crystal & space group & system & theory & result \\
\hline
AlTlFr2F6 & Fm-3m & Ge substitutional on Al (GeAl), 25% Ge-doped & r²SCAN & cell length a 9.202 angstrom; average distance from the impurity site to the 6 nearest atoms 1.964 angstrom; relative change in volume per atom 2.251 % \\
SrCaPd4Sn2 & P-6m2 & - & r²SCAN & cell length a 4.593 angstrom; lattice parameter c 9.792 angstrom \\
Ga7InP5As3 & Pm & - & r²SCAN & cell length a 6.845 angstrom; lattice parameter b 3.949 angstrom; lattice parameter c 13.11 angstrom \\
NiCo5Ge2Si4 & Pmm2 & - & r²SCAN & cell length a 3.921 angstrom; lattice parameter b 3.928 angstrom; lattice parameter c 8.636 angstrom \\
Sc4CNSe2 & P2/m & vanadium substitutional on Sc (next to 2 C and 1 N), 1 in every 16 substituted & r²SCAN & cell length a 5.987 angstrom; lattice parameter b 3.454 angstrom; lattice parameter c 6.373 angstrom; average distance from the impurity site to the 3 nearest atoms 2.276 angstrom; relative change in volume per atom -1.087 % \\
PbIn2ThTe4 & P2/m & Tl substitutional on In (TlIn) (site 1 of 2), 1 in every 8 substituted & r²SCAN & cell length a 7.957 angstrom; lattice parameter b 4.596 angstrom; lattice parameter c 8.379 angstrom; average distance from the impurity site to the 6 nearest atoms 3.496 angstrom; relative change in volume per atom 0.281 % \\
GaCdInF6 & P312 & - & r²SCAN & cell length a 5.607 angstrom; lattice parameter c 5.639 angstrom \\
Sn3AlCa4 & C2/c & - & r²SCAN & cell length a 13.56 angstrom; lattice parameter b 12.17 angstrom; lattice parameter c 5.980 angstrom \\